Simulation summary

[r2SCAN+rVV10] Ca₃Se₂Te (#71): mh* (∥ a) = 0.25 mₑ, effective mass of holes in the c direction = 0.88 mₑ, mh* (∥ b) = 1.1 mₑ
[r2SCAN+U] magnesium nickel oxide (MgNi₂O₄) (#88): ab-plane hole mass = 1.7 mₑ, effective mass of holes in the c direction = 2.1 mₑ
[r2SCAN+U] rubidium lead molybdenum fluoride (RbPbMoF₆) (#74): effective mass of holes in the c direction = 22 mₑ, mh* (∥ b) = 28 mₑ, mh* (∥ a) = 29 mₑ
[r2SCAN] Bi2MgO4 (P42/mbc): ab-plane hole mass = 1.7 mₑ, effective mass of holes in the c direction = 4.5 mₑ
[r2SCAN+rVV10] HgI₂O₂Ra₂ (#12): effective mass of holes in the [10−1] direction = 1.6 mₑ, mh* (∥ b) = 3.1 mₑ, m* of holes at 22° from the normal to (001) = 3.9 mₑ
[r2SCAN] yttrium scandium sulfide (YSc₃S₆) (#11): hole effective mass at 3° from [10−1] = 0.32 mₑ, mh* (∥ b) = 1.4 mₑ, hole effective mass at 4° from [101] = 1.7 mₑ
[r2SCAN] copper scandium tin selenide (CuScSnSe₃) (#11): mh* (∥ b) = 0.70 mₑ, hole effective mass at 11 degrees from the crystallographic a direction = 3.2 mₑ, m* of holes at 11° from the normal to (001) = 3.6 mₑ
[r2SCAN+U] Li2SrVCl6 (R3): ab-plane hole mass = 20 mₑ, effective mass of holes in the c direction = 12 mₑ